Simulation summary

compound & system & theory & remark & E$_B$(Ti 2p3/2) − E$_B$(substrate Ti 2p3/2) [eV] \\
\hline
TiN(111), with a full layer of O in the places of the next N & surface Ti atom (bonded to 3 O and 3 N; 0.9 Å below the surface's top heavy atom; one of 12 alike) & PBEsol ΔSCF on r2SCAN+rVV10 geometries & its lab check passed, but had no case like this; an idealized termination & 0.57 \\